Simulation summary

Compound & System & Method & Remark & ¹⁷O quadrupolar coupling constant C_Q [MHz] \\
\hline
low-density a-InGaZnO$_{4}$ model with ρ = 5.53 g·cm⁻³ & O atom (bonded to 3 Ga; 1.74 Å from the defect) at interstitial H (charge -1; as a hydroxyl; nearest metals Ga at 2.4 Å, In at 2.6 Å, In at 2.7 Å, Ga at 2.7 Å and Ga at 2.9 Å) & HSE06 on r2SCAN geometries & such values missed their lab check; a learned potential made the glass; metals trap two of the electrons, and in HSE06 such forms are almost never as stable as charge +1; the sign means little, as η is near 1 & -4.71 \\